DFT results

polar o-phase HfO<sub>2</sub> (Pca21, No. 29) with anion-site fractions of 1.56% N and 1.56% F, zero stress, Hf<sub>32</sub>O<sub>62</sub>NF supercell, lowest-energy unconstrained polarization switching path found for 32 formula units by HSE06 on r²SCAN+rVV10 geometries → calculated band gap E<sub>g</sub> (at the transition state) 5.63 eV
reconstructed a-Al<sub>2</sub>O<sub>3</sub> surface with F, one impact of a neutral 15 eV Ar atom, normal incidence, aimed 0.1 Å from the highest atom (F), path passing 0.07 Å from F 1.3 Å above the top and 0.98 Å from Al at the top, slab at 0 K by r²SCAN molecular dynamics (remark: the total energy wasn't well conserved; one trajectory, not a mean; a learned potential made the glass) → highest recoil energy among the slab's aluminum atoms 2.34 eV, highest recoil energy among the slab's oxygen atoms 0.82 eV, highest recoil energy among the slab's fluorine atoms 8.91 eV
beta-Si<sub>3</sub>N<sub>4</sub>, Sr at the Si position by DD-RSH-CAM (remark: a charge may not be stable) → trap level E<sub>t</sub> − E<sub>v</sub> (-1/0) 1.86 eV, trap depth E<sub>c</sub> − E<sub>t</sub> (-1/0) 5.01 eV
H_i near a-SiO<sub>2</sub> on β-Ga<sub>2</sub>O<sub>3</sub>(-201), 5.2 Å into the β-Ga2O3 from interface 2, bonded to 1 O at charge +1, bonded to 2 Ga at charge -1 by DFT (r2SCAN) (remark: one site in one model; shallow levels aren't counted; its depth differs with its charge) → stable charge across the gap of β-Ga2O3 1 e
a regular Al-O bond near the interface of amorphous Al2O3 on monolayer MoS2, 2.1 Å into the amorphous Al2O3 from interface 1, total charge 0, reaction: Al-O + H2 → Al-H + H-O by HISS (remark: one path at one site in one model; may include a change elsewhere in the stack; the end differs between HSE06 and r2SCAN; not checked against measurements) → reverse activation energy 1.46 eV, ΔE = E<sub>final</sub> − E<sub>initial</sub> 0.26 eV
clean TiN(100), Si atom (in Cl3Si; bonded to 3 Cl, and to Ti of the surface) of the adsorbed product of the step SiCl3* → SiCl2* + Cl* (earlier: Si2Cl6 dissociates at its bond to SiCl3; SiCl3 = trichlorosilyl), surface coverage 0.86 nm⁻² by RPBE ΔSCF on r²SCAN+rVV10 geometries (remark: its lab check passed, but had no case like this; the program warned about the relaxation's electronic state; the product may have lower forms) → Si 2p3/2 core-level binding energy relative to E<sub>F</sub> (calibrated against one experimental peak) 101.77 eV
Co at the coherent interface of Rh(111) with Ru(0001), one solute atom per 0.75 nm², matched at 1:1 surface cells, rotated by 0°, Ru strained by -0.6% and -0.6% by DFT (r2SCAN) (remark: not checked against measurements; an idealized interface, with no sites tried inside the Ru; the host has moments that may be an artifact; the conductor would break within itself first) → energy of segregation to the free ruthenium fracture surface from substitutional solution in bulk rhodium (negative when exothermic) 0.70 eV
amorphous In-Ga-Zn-O (In:Ga:Zn = 1:3:2), O atom (bonded to 1 In, 2 Ga and 1 Zn; 3.98 Å from the defect) at interstitial H (charge -1; as a hydroxyl; nearest metals Ga at 2.4 Å, Zn at 2.5 Å, In at 2.6 Å, Zn at 2.8 Å and Zn at 2.8 Å) by HSE06 on r²SCAN geometries (remark: such values missed their lab check; a learned potential made the glass; metals trap two of the electrons, and in HSE06 such forms are almost never as stable as charge +1) → ¹⁷O quadrupolar coupling constant C_Q -1.21 MHz